Computed values

monoclinic CdSeO₄·H₂O (P2₁/c), temp. 300 K
functional: r2SCAN meta-GGA
median mean free path Λ of thermal energy carriers: 17 nm
median speed of heat-carrying phonons: 1.8 km s⁻¹
median τ of heat-carrying phonons: 8.5 ps

orthorhombic Mg₃NiO₄ (Cmmm), temp. 600 K
functional: r2SCAN+U
third-order force as a percentage of the second-order force for classical thermal displacements: 19
percentage share of four-phonon interactions in the scattering of heat-conducting phonons: 14
percent of lattice heat conduction due to interband phonon tunneling: 6

monoclinic copper hydrogen selenite (P2₁/c)
functional: r2SCAN and HSE06
ε_s: 6

monoclinic TmAcW₂N₆ (C2/c)
functional: r2SCAN meta-GGA
hole Fröhlich mass: 1.1 m0
electron Fröhlich mass: 1.6 m0